First-principles data

amorphous indium gallium zinc oxide with an atomic ratio of In:Ga:Zn = 1:4:1, Ga atom (bonded to 4 O; 3.52 Å from the defect) at an O vacancy holding one H (charge -1; as H on metal; the missing O was bonded to 3 Ga; nearest metals Ga at 1.7 Å, Ga at 1.7 Å, Ga at 1.7 Å, Ga at 3.5 Å and Ga at 3.7 Å) | HSE06 on r²SCAN geometries (remark: such values missed their lab check; a learned potential made the glass; metals trap two of the electrons, and in HSE06 such forms are almost never as stable as charge +1) | C_Q(⁷¹Ga): 21.4 MHz
amorphous Ga-Zn oxide (Ga:Zn = 5:1), Ga atom (bonded to 4 O; 3.70 Å from the defect) at two interstitial H from a split H2 (charge 0; as one H on metal and a hydroxyl; the metals nearest to either H are Ga at 1.6 Å, Ga at 2.4 Å, Ga at 2.5 Å, Zn at 2.8 Å and Ga at 3.0 Å) | r²SCAN (remark: such values missed their lab check; a learned potential made the glass) | C_Q(⁷¹Ga): 23.7 MHz | ηQ: 0.79
amorphous Ga2O3, Ga atom (bonded to 4 O; 2.85 Å from the defect) at an O vacancy holding one H (charge +1; as H on metal; the missing O was bonded to 3 Ga; nearest metals Ga at 1.7 Å, Ga at 1.9 Å, Ga at 2.8 Å, Ga at 2.9 Å and Ga at 3.2 Å) | HSE06 on r²SCAN geometries (remark: such values missed their lab check; a learned potential made the glass) | C_Q(⁷¹Ga): 37.1 MHz
amorphous InGaO_x (In/Ga = 1/5), Ga atom (bonded to 4 O and 1 H; to 5 O without the defect; 1.90 Å from the defect) at an O vacancy holding two H (charge 0; as two H on metals; the missing O was bonded to 3 Ga; nearest metals Ga at 2.0 Å, Ga at 2.1 Å, Ga at 2.5 Å, Ga at 3.4 Å and In at 3.5 Å) | HSE06 on r²SCAN geometries (remark: such values missed their lab check; a learned potential made the glass) | C_Q(⁷¹Ga): -27.1 MHz
amorphous GaZnO_x (Ga/Zn = 1/1), Ga atom (bonded to 4 O; 3.93 Å from the defect) at an O vacancy (charge +2; the missing O was bonded to 2 Ga and 1 Zn; nearest metals Ga at 2.0 Å, Ga at 2.4 Å, Zn at 2.7 Å, Ga at 3.5 Å and Ga at 3.7 Å) | HSE06 on r²SCAN geometries (remark: such values missed their lab check; a learned potential made the glass) | C_Q(⁷¹Ga): 25.9 MHz
amorphous In-Ga-Zn oxide (In:Ga:Zn = 2:3:1), Ga atom (bonded to 4 O; 3.51 Å from the defect) at an O vacancy holding two H (charge 0; as two H on metals; the missing O was bonded to 2 In and 1 Ga; nearest metals Ga at 1.8 Å, In at 2.1 Å, In at 2.5 Å, Ga at 3.0 Å and Zn at 3.0 Å) | HSE06 on r²SCAN geometries (remark: such values missed their lab check; a learned potential made the glass; the sign means little, as η is near 1) | C_Q(⁷¹Ga): 13.2 MHz
amorphous GaZnO_x (Ga/Zn = 2/1), Ga atom (bonded to 4 O at 1.78 to 1.90 Å) (the lower in coupling of 2 such), defect-free quenched configuration #7 | r²SCAN with semicore states (remark: such values missed their lab check; a learned potential made the glass) | C_Q(⁷¹Ga): -20.1 MHz
amorphous In-Ga-Zn oxide (In:Ga:Zn = 3:2:1), Ga atom (neighbours O at 1.80, 1.82, 1.88 and 1.95 Å; nearest metal In at 2.98 Å; 2.46 Å from the defect) at interstitial H (charge +1; as a hydroxyl; nearest metals Ga at 2.5 Å, In at 2.6 Å, In at 2.7 Å, In at 2.8 Å and In at 2.8 Å) | HSE06 on r²SCAN geometries (remark: such values missed their lab check; a learned potential made the glass; the sign means little, as η is near 1) | C_Q(⁷¹Ga): 24.7 MHz | ηQ: 0.95